* Ag<sub>2</sub>TiO<sub>3</sub> (C2/c), (110) facet, terminated by half a layer of Ag over O: r2SCAN theoretical surface bandgap E<sub>g</sub> 1.42 eV